Calculations on GaB2N2P in P3m1 with DFT-PBEsol yield a crystallographic density Dx of 4.299 g/cm3, an average nearest-neighbor distance ⟨dNN⟩ of 1.749 Å, an a of 3.005 Å, a c-axis length of 7.423 Å and a mean distance d_avg of the 4 nearest atoms from the Ga site of 1.901 Å.
Calculations on ScCd2NbO6 in P4/mmm with DFT-PBEsol yield a crystallographic density Dx of 6.000 g/cm3, an average nearest-neighbor distance ⟨dNN⟩ of 2.091 Å, an a of 3.976 Å, a c-axis length of 8.031 Å and a mean distance d_avg of the 6 nearest atoms from the Nb site of 1.975 Å.
With DFT-PBEsol, we obtain for TlTiOSe in Pmm2 a crystallographic density Dx of 6.505 g/cm3, an average nearest-neighbor distance ⟨dNN⟩ of 2.311 Å, an a of 3.360 Å, a lattice parameter b of 3.374 Å and a c-axis length of 7.818 Å.
Calculations on SnMgO2 in P21/m with PBE+D3(BJ) yield a crystallographic density Dx of 4.606 g/cm3, an average nearest-neighbor distance ⟨dNN⟩ of 2.041 Å, an a of 4.934 Å, a lattice parameter b of 3.516 Å, a c-axis length of 7.436 Å and a conventional unit-cell parameter β of 101.9 deg.
Calculations on perovskite BaSnO3 (biaxial ε∥ = -2.4%, (110) plane) with DFT-PBE yield a crystallographic density Dx of 7.180 g/cm3, an average nearest-neighbor distance ⟨dNN⟩ of 2.222 Å, a shortest bond length from Sn to its first coordination sphere of 2.037 Å, a maximum first-shell bond length around tin of 2.078 Å and a relative change in the (110) interplanar spacing of 1.466 %. In the lab, unstrained BaSnO3 (cubic perovskite, Pm-3m) shows a density of 7.23 g/cm³ (calculated from measured lattice constant).
With DFT-PBE, we obtain for CdHgCo4O8 in F-43m a crystallographic density Dx of 7.366 g/cm3, an average nearest-neighbor distance ⟨dNN⟩ of 1.977 Å, an a of 8.482 Å and a mean distance d_avg of the 4 nearest atoms from the Hg site of 2.184 Å.
Calculations on Sc2InBN4 in P2/m with DFT-PBE yield a crystallographic density Dx of 4.244 g/cm3, an average nearest-neighbor distance ⟨dNN⟩ of 1.765 Å, an a of 5.484 Å, a lattice parameter b of 3.400 Å, a c-axis length of 5.760 Å and a conventional unit-cell parameter β of 98.34 deg.
Calculations on NiSi in P63/mmc (starting from the NiAs-type structure) with DFT-PBE yield a crystallographic density Dx of 5.602 g/cm3, an average nearest-neighbor distance ⟨dNN⟩ of 2.358 Å, an a of 3.514 Å, a c-axis length of 4.811 Å and a minimum distance from Ni to any other atom of 2.358 Å. Measurements on NiSi (B31 (MnP type), Pnma) find a density of 5.86 g/cm³.
Calculations on cubic PbZrO3 in Pm-3m (optimization started from an orthorhombic Pmmm cell) with DFT-PBE yield a crystallographic density Dx of 7.840 g/cm3, an average nearest-neighbor distance ⟨dNN⟩ of 2.267 Å, an a of 4.186 Å and a minimum distance from Pb to any other atom of 2.960 Å. As measured, PbZrO3 (Pm-3m) has a density of 7.9826 g/cm³ (cubic perovskite, 520 K, X-ray density from lattice constant) and a = 4.161 Å (cubic perovskite, 520 K).
Calculations on W2Co3Ag in R-3m with DFT-PBE yield a crystallographic density Dx of 13.40 g/cm3, an average nearest-neighbor distance ⟨dNN⟩ of 2.542 Å, an a of 4.785 Å, a c-axis length of 12.23 Å and a mean distance d_avg of the 16 nearest atoms from the W site of 2.879 Å.
Calculations on RuNi2Pb in Fm-3m with DFT-PBEsol yield a crystallographic density Dx of 12.66 g/cm3, an average nearest-neighbor distance ⟨dNN⟩ of 2.627 Å, an a of 6.066 Å and a mean distance d_avg of the 8 nearest atoms from the Pb site of 2.627 Å.
Calculations on Au3NiSn4 in P2/m with DFT-PBE yield a crystallographic density Dx of 10.57 g/cm3, an average nearest-neighbor distance ⟨dNN⟩ of 2.719 Å, an a of 5.557 Å, a lattice parameter b of 4.262 Å, a c-axis length of 7.463 Å and a conventional unit-cell parameter β of 91.70 deg.